First-principles data

reaction Cu(hfac)2* → Cu(hfac)* + hfac* on Al-terminated θ-CuAl2(001) precovered with 1.1 hfac per nm², 1.83 nm² cell, hfac: hexafluoroacetylacetonate by r2SCAN+rVV10//rev-vdW-DF2 (remark: the same calculation in rev-vdW-DF2 missed its lab check on clean surfaces' barriers; the surface itself rearranges; the layer rearranges into a higher form than its reference, and a lower one may exist; only an estimate, as no saddle converged) -> activation barrier from the adsorbed reactant 0.07 eV
reaction of adsorbed WOCl4 with adsorbed AlH2 to form adsorbed WOCl3 and AlH2Cl on W(110) by RPBE//rev-vdW-DF2 (remark: close to its periodic image, so may depend on the cell's size; the barrier may be far too high, as the path may not begin at the reactant's lowest pose; only an estimate, as no saddle converged) -> activation barrier from the separately adsorbed reactants 0.58 eV
zircon-type hafnium silicate, Bi on the Hf site, ground-state configuration in each charge state by DD-r2SCAN (remark: not checked against measurements) -> transition level above valence band (+1/0) 2.70 eV, pressure coefficient of the transition level's height above the valence band (+1/0) 41 meV/GPa, pressure coefficient of the transition level's depth below the conduction band (+1/0) -17 meV/GPa
Si0.5Ge0.5(100)-(2×1) slab with every dimer atom bonded to a single Cl, etch step (*Si)2(*SiCl)GeCl + Cl2(g) → (*Si)2GeCl2 + *SiCl2 (Cl2 breaking the Ge-Si dimer bond), 1.22 nm² cell, Ge site starting with one 2.16 Å bond to Cl and 2.40, 2.41 and 2.46 Å bonds to Si by rev-vdW-DF2//r2SCAN+rVV10 (remark: not checked against measurements; one random arrangement of the alloy) -> adsorption energy before reaction (negative if bound) -0.18 eV, reaction energy (from the separated reactants to the product) -1.43 eV, reaction energy (from the separated reactants to the product, at the best site found) -1.51 eV
a 2-atom W cluster on 4H-SiC(0001), with one H on each top Si atom, lowest form found, including any reaction with the surface by HSE06+D3(BJ)//r2SCAN+rVV10 (remark: the same calculation in r2SCAN+rVV10 missed its lab check; it reacts with the surface, and a lower structure may well be missing) -> binding energy per atom against free atoms (positive if bound) 4.38 eV
bond scission of adsorbed CH2C(C)CC(CH)CH2 that gives CH2C(C)CC(CH)CH* and H* on ruthenium (10-15) by rev-vdW-DF2 -> C-H distance in the transition state (breaking bond) 1.57 Å, magnitude of the transition state's imaginary frequency (rigid slab) 894 cm-1, net Bader charge on the adsorbate in the transition state -1.60 e, zero-point correction to the forward barrier -0.20 eV
hydroxylated α-Al2O3(0001) (15.3 bridging OH/nm²), band of the Mo-O stretch of O bonded to two Al and Mo (mixed with the skeletal bend at Al bonded to six O; one mode per cell) at the reacting site after the step O-H* + MoOCl4 → O-MoOCl3* + HCl, 1.4 nm² surface cell by r2SCAN+rVV10 (remark: such values missed their lab check in r2SCAN+rVV10; the product may have lower forms; less sure, as it couples to atoms that were held) -> harmonic wavenumber 746 cm-1
mixed Cl/F-terminated Si(100)-(2×1), made from the one-Cl-per-dimer-atom surface by replacing 6.8 Cl per nm² with F, removal of one surface atom as SiF4(g), 1.18 nm² supercell by RPBE//r2SCAN+rVV10 (remark: not checked against measurements; an upper bound) -> removal energy (at the easiest site found, with any ligands taken from the surface) 3.32 eV